O interstitial in an amorphous In-Ga mixed oxide (In:Ga = 1:2 by moles of metal), where, in charge state 0, a peroxide bond joins an O with 1.88 and 2.12 Å bonds to Ga and an O with 2.00 and 2.01 Å bonds to Ga, E$_F$ at the conduction band bottom, referenced to half the energy of O$_2$ by r2SCAN meta-GGA (remark: a learned potential made the glass; not checked against measurements, and a related check on crystals missed; a single hole may be bound too weakly; one site in one model; includes a lasting rearrangement of the glass) -> formation energy in charge state -1 -0.62 eV
amorphous Si3N4 with 4.3 NH2 and 4.3 NH per nm², reaction [C5H7O2]* + Hf(OtBu)4 → OtBu* + [C5H7O2]Hf(OtBu)3 (Hf(OtBu)4 = tetrakis(tert-butoxo)hafnium) at a full inhibitor layer of acetylacetone (enol) (bound by Hacac + NH2* → C5H7O2* + NH3; 3.4 per nm²), 1.16 nm² cell, gas at 10 Pa by transition-state theory on r2SCAN+rVV10 (remark: not checked against measurements; crowded by its periodic images; from a constrained structure, not a true saddle; its edge-sharing tetrahedra may be unusually reactive; one patch of a glass that a learned potential made; the slab has a lower form; with estimated vibrations) -> Arrhenius activation energy for reaction from the adsorbed state (250 °C) 7.03 eV, log10 of the attempt frequency for reaction from the adsorbed state in s⁻¹ at 250 °C 10.0, log10 k$_{fwd}$ (k$_{fwd}$ in s⁻¹, adsorbed reactant) at 250 °C -57.6
Cs$_3$Cu$_8$Se$_6$ in No. 12, r²SCAN geometry, b < c < a setting by r2SCAN+SOC + Boltzmann transport with a constant mean free path (remark: not checked against measurements) -> three-axis-averaged transverse orbital Δρ/ρ(0) at Bℓ = 100 T nm (ℓ the mean free path) 1.9 %, three-axis-averaged transverse orbital Δρ/ρ(0) at Bℓ = 1000 T nm (ℓ the mean free path) 57 %, ordinary (orbital) longitudinal magnetoresistance averaged over three axes at a field–mean-free-path product of 100 T nm 1.7 %, ordinary (orbital) longitudinal magnetoresistance averaged over three axes at a field–mean-free-path product of 1000 T nm 42 %
bare amorphous InGaZnO$_4$ substrate, C atom (bonded to 3 H and C; C-C 1.54 Å) of intact adsorbed GaEt3, adsorbed at a surface density of 0.86 × 10¹⁴ per cm² by HSE06 ΔSCF on r2SCAN+rVV10 geometries (remark: not checked against measurements; one small patch, and a learned potential made the glass; partly dissociated, with a bond stretched by over 18%; at best metastable, as a reacted form is lower) -> shift in carbon 1s binding energy from that of carbon bonded to 3 H and one C in gaseous triethylgallium (TEG) 0.68 eV
gas-phase reaction HfCl3(OtBu) → HfCl3(OH) + Me2C=CH2 by PBE0-D3(BJ) (remark: not checked against measurements) -> single-step barrier height in enthalpy at 298 K 203.7 kJ mol⁻¹, S$_{TS}$ − S$_{reactants}$ at 298 K and 1 bar, single step 15 J/(mol K)
splitting of the silicon model compound Si(SiH$_3$)$_2$(OH)-SiH$_3$ at the Si-Si bond by HF in water, explicit solvation by 2 further H2O, 1 mol dm⁻³ etchant, by an associative mechanism by LC-ωPBE-D3(BJ)/SMD//B3LYP-D4 (remark: this method missed its lab check) -> ΔG of the reactant complex vs. separated reactants (25 °C) 22.4 kJ mol⁻¹, first transition-state Gibbs energy referenced to infinitely separated reactants (silicon–fluorine bond formation and 2 hydrogen transfers, 25 °C) 76.9 kJ mol⁻¹, G(adduct intermediate) − G(separated reactants) at 25 °C 76.0 kJ mol⁻¹, Gibbs free energy of TS2 (Si–Si cleavage with 2 H transfers) relative to the separated reactants at 25 °C 124.7 kJ mol⁻¹, relative free energy of the product complex (PC) at 25 °C, with the sum of the isolated reactants set to zero -71.0 kJ mol⁻¹
the gas-phase reaction SbH2(NiPr2) → SbH2(NHiPr) + propene by ωB97M(2)//PBE0-D3(BJ) (remark: not checked against measurements) -> single-step barrier height in enthalpy at 298 K 262.9 kJ mol⁻¹
Bi at the Σ5 (210)[001] symmetric tilt grain boundary in fcc Cu, substituting on the most open Cu site, one solute atom per 0.86 nm² by r2SCAN meta-GGA (remark: this method missed its lab check) -> segregation energy from substitutional solution in bulk copper (negative when the solute is bound) -1.33 eV